Calculated properties

According to r2SCAN, Sr3Ge2N2 in P21/m has a CIELAB lightness L* of 63, a CIE a* of -6, a b* coordinate in CIELAB colour space of -1 and a colour coordinate C* (CIELAB) of 6.